ruthenium (space group #194), F-S pair, with F off-centre on a vacant Ru site and S on the Ru site,, 96-site cell, d_pair = 2.58 Å, site-to-site distance 2.65 Å, no host neighbors in common, CN(F–Ru) = 2; PBEsol on rescaled r2SCAN geometries (remark: the same calculation in r2SCAN missed its lab check on indium's pairs in Cu and Ag; may include binding to the vacancy beside F; the interaction reaches far, so further shells and periodic images may matter); pair binding energy (positive when binding is favorable): 1.353 eV